DFT results

| crystal | space group | theory | result |
|---|---|---|---|
| Rb4SnO4 | P-1 | DFT-r2SCAN | distance between the nearest tin and oxygen atoms 1.97 Å; distance between the nearest rubidium and oxygen atoms 2.75 Å |
| Na6MgS4 | P6_3mc | DFT-r2SCAN | distance between the nearest magnesium and sulfur atoms 2.42 Å; distance between the nearest sodium and sulfur atoms 2.74 Å |
| Rb2PaPo3 | C2/m | r2SCAN+rVV10 | distance between the nearest protactinium and polonium atoms 3.20 Å; distance between the nearest rubidium and polonium atoms 3.54 Å |
| ordered Ni3Sn0.2Ge0.8 | P4/mmm | DFT-r2SCAN | distance between the nearest nickel and germanium atoms 2.48 Å; nearest-neighbour Ni–Ni distance 2.49 Å; distance between the nearest nickel and tin atoms 2.52 Å |
| C10H8O4N6 | P-1 | r2SCAN+rVV10 | distance between the nearest carbon and hydrogen atoms 1.08 Å; nearest-neighbour N–N distance 1.13 Å; distance between the nearest carbon and oxygen atoms 1.20 Å; nearest-neighbour C–C distance 1.38 Å |
| La3Co2Ga4 | C2/m | DFT-r2SCAN | distance between the nearest cobalt and gallium atoms 2.42 Å; distance between the nearest lanthanum and cobalt atoms 2.99 Å; distance between the nearest lanthanum and gallium atoms 3.18 Å |
| CrSeS | R3m | r2SCAN+rVV10 | distance between the nearest chromium and sulfur atoms 2.32 Å; distance between the nearest chromium and selenium atoms 2.52 Å |
| MgTi2Ir2CuAl2 | P-4m2 | DFT-r2SCAN | distance between the nearest copper and aluminum atoms 2.62 Å; distance between the nearest iridium and aluminum atoms 2.62 Å; distance between the nearest titanium and iridium atoms 2.63 Å; distance between the nearest magnesium and titanium atoms 2.68 Å |